crystal	symmetry	method	result
Li3Ni3MnO8 (lithium nickel manganese oxide)	P-1	HSE	maximum absolute site-projected moment within Mn spheres 2.67 Bohr magnetons; maximum absolute site-projected moment within Ni spheres 1.69 Bohr magnetons
CuMn2SnCl8 (copper manganese tin chloride)	P2/m	HSE	maximum absolute site-projected moment within Mn spheres 4.47 Bohr magnetons; maximum absolute site-projected moment within Cu spheres 0.66 Bohr magnetons
Mg6MnFeO8 (magnesium manganese iron oxide)	P4/mmm	HSE	maximum absolute site-projected moment within Mn spheres 4.17 Bohr magnetons; maximum absolute site-projected moment within Fe spheres 3.40 Bohr magnetons
LiPbVCl6 (lithium lead vanadium chloride)	P312	HSE	maximum absolute site-projected moment within V spheres 1.76 Bohr magnetons
Ac2CuGaO6	P4/mmm	HSE	maximum absolute site-projected moment within Cu spheres 0.99 Bohr magnetons
Ba(O2)F3	P-1	HSE	maximum absolute site-projected moment within O spheres 0.39 Bohr magnetons; maximum absolute site-projected moment within F spheres 0.27 Bohr magnetons
Ca2U2O7 (calcium uranium oxide)	P-1	HSE	maximum absolute site-projected moment within U spheres 0.85 Bohr magnetons
Sr2MnRhO6 (strontium manganese rhodium oxide)	I4/m	HSE	maximum absolute site-projected moment within Mn spheres 2.55 Bohr magnetons; maximum absolute site-projected moment within Rh spheres 0.55 Bohr magnetons